Computed values

| formula | space group | system | method | remark | result |
|---|---|---|---|---|---|
| Na2GeMoN4 | I-4, #82 | -1.6% uniaxial strain along [001] | M06 | - | calculated VBM–CBM gap 3.8 eV |
| TiPtS2Se2 | P3m1, #156 | -2% uniaxial strain along [1-100] | r²SCAN+D3(BJ) | - | energy relative to the unstrained structure 3.353 meV atom⁻¹; longitudinal stress in uniaxial tension (+) or compression (−) -2.534 GPa |
| Ta2HfVN4 | P4mm, #99 | - | MACE-MPA-0 (machine-learned potential) | without LO-TO splitting | ω_max(Γ) 544 cm-1 |
| CsRbTe | P4/nmm | +3% biaxial strain in the (001) plane | PBEsol | - | εs 6 |
| indium(III) phosphate | I4_1/amd, #141 | - | PBEsol | - | Debye temperature from elastic constants 514.4 K |
| In2S2Se | I4_1md, #109 | - | PBEsol | - | εs 8 |
| BaCaF2 | R-3m | - | LDA | - | B0 54 GPa |
| AgZn2AlS4 | I-42m, #121 | on the lattice of NaZn2AlS4 | DSH | - | calculated VBM–CBM gap 3.5 eV |
| BeHg2Zn2Te5 | R3m, #160 | - | PBEsol | - | mean atomic volume 29 Å³ per atom |
| ordered Hg0.2Zn0.8Te | R3m, #160 | - | LDA | - | calculated VBM–CBM gap 0.5 eV |
| ordered In0.25Ga0.75As0.5Sb0.5 | Amm2, #38 | at 4 GPa | r2SCAN | without LO-TO splitting | ω_max(Γ) 251 cm-1 |
| BaCuGe3 | I4mm, #107 | on the lattice of BaAuGe3 | r2SCAN | - | average DOS within approximately ±0.2 eV of the Fermi level 0.257 states/eV per atom |